Simulation summary

| Formula | System | Theory | Remark | Result |
|---|---|---|---|---|
| OH adsorbed on hydroxylated monoclinic HfO2(001), with 7.6 bridging OH per nm² | coverage 0.95 per nm², intact | r2SCAN+rVV10 | not checked against measurements | adsorption energy, negative when adsorption is favourable -1.53 eV |
| bare tungsten(110) | Mo(CO)6 adsorbed on a full inhibitor layer of 3-hexyne (bound by hexyne → C6H9* + ½ H2; 3.4 per nm²), 1.48 nm² cell, gas at 10 Pa | transition-state theory on r2SCAN+rVV10 | not checked against measurements; with estimated vibrations | base-10 logarithm of the equilibrium fractional coverage of the intact adsorbate at 250 °C, without reactions -8.7 |